At the r²SCAN level, HfCoGa<sub>5</sub> (space group P4/mmm, No. 123) shows a rigidity modulus of 61.0 GPa, a Young's modulus (Y) of 157 GPa, a Poisson's coefficient ν of 0.29, a density of 8.88 g/cm^3, a modulus of hydrostatic compression of 121 GPa and a universal anisotropic index of 0.17.

At the r²SCAN level, K<sub>2</sub>Sc(CO<sub>3</sub>)(PO<sub>4</sub>) (space group P2<sub>1</sub>/m, No. 11) shows an average volume per atom of 15.7 Å³ per atom.

At the r2SCAN+rVV10 level, SrAl2Cl8 (space group P2/c) shows an Al 3p electron count per atom (filled states) of 1.5, a Cl 3p electron count per atom (filled states) of 5.5 and a DOS-weighted average of E − E<sub>VBM</sub> over occupied Cl 3p states of -1.37 eV.

At the r2SCAN+rVV10 level, AgSb<sub>4</sub> (space group P2<sub>1</sub>/c, No. 14) shows an interband ε<sub>2</sub> at 0.5 eV of 28, an interband ε<sub>2</sub> at 0.75 eV of 22, an interband ε<sub>2</sub> at 1 eV of 18, an interband ε<sub>2</sub> at 1.25 eV of 17, an interband ε<sub>2</sub> at 1.5 eV of 17 and an interband ε<sub>2</sub> at 2 eV of 21.

At the r2SCAN+U shifted to the HSE06 gap level, MgZnNiTi<sub>3</sub>O<sub>9</sub> (space group P3, No. 143) shows a n<sub>⊥c</sub> (λ = 589 nm) of 2.28 and a refractive index at 589 nm for light polarized along c of 2.12.

According to r²SCAN, PIO<sub>4</sub> (space group C2/c, No. 15) has an average partial charge on phosphorus by Bader partitioning of 3.86 e, an average partial charge on iodine by Bader partitioning of 1.78 e and an average partial charge on oxygen by Bader partitioning of -1.41 e.

According to r2SCAN+rVV10 shifted to the HSE06 gap, Li2In2TeS3 (space group C2) has an absorption threshold for vertical transitions at α = 1 μm⁻¹ of 2.84 eV, a calculated absorption edge offset above E<sub>g</sub> of 0.09 eV, an absorption threshold for vertical transitions at α = 10 μm⁻¹ of 3.53 eV, a direct contribution to the absorption coefficient at 589 nm of 0.00 per μm and a maximum theoretical PV efficiency for a 0.5-micrometer-thick absorber (direct absorption only) of 6.4 %.

At the r2SCAN+U level, MnZrV<sub>2</sub>O<sub>6</sub> (space group P1, No. 1) shows an average partial charge on manganese by Bader partitioning of 1.54 e, an average partial charge on zirconium by Bader partitioning of 2.62 e, an average partial charge on vanadium by Bader partitioning of 1.95 e and an average partial charge on oxygen by Bader partitioning of -1.34 e.